Q: What does MS2 give for tetragonal Sr2TiZrO6 (P4/mmm)?
A: The volume is 13.1 Å³ per atom.

Task: estimate the DFT (r2SCAN) result for ZrNi6Si6 (P6/mmm) (+1.5% uniaxial strain along [0001]).
Answer: volume 12.2 Å³ per atom

Q: What does DFT (PBE) give for orthorhombic In3GaAs4 (Amm2)?
A: The volume is 28.2 Å³ per atom.

Task: estimate the PBE+D3(BJ) result for VNbS2Se2 (P-6m2) (at 1.5 GPa).
Answer: volume 18.4 Å³ per atom

Task: estimate the DFT (PBEsol) result for cubic Ba2ZrTiO6 (Fm-3m) (-1% biaxial strain in the (001) plane).
Answer: volume 13.3 Å³ per atom

Q: What does DFT (PBEsol) give for trigonal InScMn2O6 (P-3m1) (spins alternating (0001) planes)?
A: The volume is 11.2 Å³ per atom.

Q: What does DFT (PBEsol) give for orthorhombic Au3Cu4 (Imm2) (-1% biaxial strain in the (001) plane)?
A: The volume is 13.8 Å³ per atom.

Q: What does PET-OMat-S (machine-learned potential) give for monoclinic NbTi5C2N2 (C2)?
A: The volume is 11.9 Å³ per atom.